| formula | symmetry | system | theory | remark | result |
|---|---|---|---|---|---|
| IrO2 | Pa-3 | P substituting for O, 12.5% P | DFT-LDA | doubtful | mean density of states in a window of roughly ±0.4 eV centred on EF 0.467 states/eV per atom |
| InAl2Sb3(11-20) surface | P3m1 | d_slab = 6.7 Å | DFT (PBE) | - | CBM depth below vacuum 4.64 eV |
| LaY(10-10) surface | P63/mmc | d_slab = 6.4 Å | r2SCAN meta-GGA | - | mean density of states in a window of roughly ±0.2 eV centred on EF 1.549 states/eV per atom |
| InGaAsSb(11-20) surface | R3m | d_slab = 8.5 Å | r2SCAN+SOC | - | CBM depth below vacuum 3.89 eV |
| Al2Ni | P-3m1 | neutral Al vacancy, 27-atom cell | DFT (PBEsol) | - | mean density of states in a window of roughly ±0.4 eV centred on EF 0.467 states/eV per atom |
| WMoSTe3 | P3m1 | neutral S vacancy, 24-atom cell | r2SCAN+rVV10 | - | average nearest-neighbor outward relaxation at the defect site 0.023 Å; largest displacement of a host atom 0.132 Å |
| ordered ZnS0.5Se0.5 | R3m | - | DFT (PBE) | - | cell volume per atom 21.9 A^3/atom |
| ordered PdGe0.5Si0.5(100) surface | Pmn21 | d_slab = 5.2 Å | DFT (PBE) | - | work function φ 4.53 eV |
| In5NAs4 | Cm | neutral arsenic vacancy defect (site 4 of 4), 30 atoms per supercell, pure elements as reference | PET-OMat-S (machine-learned potential) | - | ΔEf 1.77 eV |
| MoCoSi(110) surface | F-43m | d_slab = 5.8 Å | PET-OMat-S (machine-learned potential) | - | surface energy γ 1.95 J/m² |
| ordered AlP0.5As0.5 | R3m | germanium dopant on an arsenic site, biaxial ε∥ = +1.2% in (0001) ({111} in cubic indices), 1/7 substitution | SevenNet-0+D3(BJ) (machine-learned potential) | - | energy of substitution 1.10 eV |
| MnP-type PtSi(001) surface | - | d_slab = 9.0 Å | PW91 | - | mean density of states in a window of roughly ±0.2 eV centred on EF 0.414 states/eV per atom |